Simulation summary

compound	system	functional	remark	quadrupole coupling C_Q of ¹¹⁵In [MHz]	field-gradient asymmetry η
glassy InGaZnO4	In atom (bonded to 6 O; 3.95 Å from the defect) at interstitial H (charge -1; as a hydroxyl; nearest metals Zn at 2.4 Å, Zn at 2.6 Å, In at 2.8 Å, In at 2.8 Å and In at 2.9 Å)	DFT (r2SCAN)	such values missed their lab check, which had only other elements; a learned potential made the glass; it may ionize in a larger cell; metals trap two of the electrons, and in HSE06 such forms are almost never as stable as charge +1	240	0.63